DFT results

[PBEsol] BaSiTe3 [P-1], (100) surface, 16.9 Å film: IP = 4.39 eV